Calculated properties

Within derived from the RPA on the spins' coupling (on r2SCAN+U's orbitals), Co7 Cs7 O16 (No. 215) is found to have a magnitude of the RPA energy difference between FM and the most stable non-FM spin configuration of 344 meV per magnetic atom.

B1 F24 Fe7 (No. 1) was studied in derived from the RPA on the spins' coupling (on r2SCAN+U's orbitals), where its magnitude of the RPA energy difference between FM and the most stable non-FM spin configuration equals 86 meV per magnetic atom.